Calculated properties

Q: What does PBEsol ΔSCF on r2SCAN+rVV10 geometries give for a surface Zn atom (bonded to 4 O; 1.3 Å below the adsorbate-free surface's top heavy atom) beside the adsorbed product of the step OH* + H2O2 → OOH* + H2O on hydroxylated wurtzite ZnO(0001), with 5.6 bridging OH per nm² (coverage 0.92 per nm²) (remark: the slab has an unscreened polarization field; the slab's own field lowers the top's lines by roughly 0.2 eV against the substrate's; the product may have lower forms)?
A: The zinc 2p3/2 core-electron binding energy shift (ΔCEBE) from the same level in the substrate is 0.60 eV.

Task: estimate the PBEsol ΔSCF on r2SCAN+rVV10 geometries result for a Zn atom (bonded to 2 C, and to O and Al of the surface) of intact adsorbed ZnEt2 on Al2O3 (amorphous, bare surface) (coverage 0.90 per nm²) (remark: not checked against measurements; one small patch, and a learned potential made the glass; at best metastable, as a reacted form is lower; a bond of the surface opens).
Answer: Zn 2p3/2 core-level shift vs. Zn bonded to 2 C in gas-phase diethylzinc -0.99 eV